VTa (#63) was studied in r2SCAN, where its calculated band gap equals 0.00 eV.
SnPdAs₂ (#12) was studied in HSE06, where its calculated band gap equals 0.00 eV.
Sc₄Cu₄K₂S₉ (#12) was studied in HSE06, where its calculated band gap equals 1.62 eV.
Within HSE06, Cu₂CeCsCl₈ (#12) is found to have a calculated band gap of 2.18 eV.
Within HSE06, La₂SiAt₂ (#164) is found to have a calculated band gap of 0.57 eV.
BC₉N₂Br₂Cl₅F₂ (#2) was studied in r2SCAN+rVV10, where its calculated band gap equals 1.62 eV.
NpBaRb₂Te₄ (#10) was studied in r2SCAN+rVV10, where its calculated band gap equals 0.46 eV.
Within GW (G₀W₀@r2SCAN), CaPO3F·2H2O (P-1) is found to have a calculated band gap of 9.06 eV.